Computed values

1. isolated Mn adatom at the A step of stepped Rh(111) (square microfacet): RPBE energy at the step's foot relative to the terrace -0.823 eV
2. single Zr atom adsorbed at a close-packed step of Ta(110): r2SCAN+rVV10 (remark: the slab's magnetism may be an artefact) energy at the step's foot relative to the terrace -1.236 eV
3. single Sb atom adsorbed at the B step edge (triangular microfacet) of Pt(111): r2SCAN+rVV10 (remark: the slab's magnetism may be an artefact) energy at the step's foot relative to the terrace -0.489 eV
4. single Fe atom adsorbed at the B step edge (triangular microfacet) of Au(111): r2SCAN+rVV10 energy at the step's foot relative to the terrace -0.889 eV
5. isolated Mg adatom at the A step of stepped Al(111) (square microfacet): RPBE energy at the step's foot relative to the terrace -0.623 eV
6. isolated Nb adatom at the A step of stepped Ag(111) (square microfacet): r2SCAN+rVV10 (remark: the adatom is metastable, as it's lower once it enters or rearranges the surface) energy at the step's foot relative to the terrace -0.871 eV
7. isolated Zr adatom at the A step of stepped Re(0001) (square microfacet): GGA-PBEsol energy at the step's foot relative to the terrace -1.151 eV